DFT results

- a-HfO₂ (6.7 OH/nm²), Hf(NO3)4 adsorbed on a full inhibitor layer of butanethiol (bound by BuSH + OH* → C4H9S* + H2O; 3.3 per nm²), less one molecule per cell,, 1.19 nm² cell: transition-state theory on r2SCAN+rVV10 (remark: not checked against measurements; one patch of a glass that a learned potential made; with estimated vibrations) Arrhenius activation energy of molecular desorption (250 °C) 1.67 eV, log10 of the prefactor of molecular desorption in s⁻¹ (250 °C) 19.4, log10 of the rate constant of molecular desorption in s⁻¹ (150 °C) -0.6, log10 of the rate constant of molecular desorption in s⁻¹ (250 °C) 3.3, log10 of the rate constant of molecular desorption in s⁻¹ (350 °C) 5.8